Calculated properties

CdRb$_{2}$P$_{2}$S$_{6}$ (space group P2$_{1}$/c, #14); HSE; theoretical E$_{g}$: 3.9 eV
AlMgC (space group R$\bar{3}$m, #166); r²SCAN+rVV10; average volume per atom: 14 Å^3/atom
Cu(C2SO4F3)2·4H2O (space group P-1); r²SCAN+rVV10 shifted to the HSE06 gap; lowest photon energy with direct absorption coefficient α$_{dir}$ ≥ 1 μm⁻¹: 6.18 eV; theoretical excess of the optical onset over the energy gap: 1.55 eV; lowest photon energy with direct absorption coefficient α$_{dir}$ ≥ 10 μm⁻¹: 6.24 eV; direct-transition absorption coefficient α(589 nm): 0.00 per μm; ideal solar cell efficiency for a 0.5 μm thick absorber with direct absorption only: 0.0 %
OsMg$_{2}$Na$_{3}$O$_{6}$ (space group C2/m, #12); r²SCAN; distance to the convex hull: 0.0 meV/atom; cohesion energy: 4.73 eV/atom; density: 5.21 g/cc; formation enthalpy with spin-orbit coupling: -2.084 eV/atom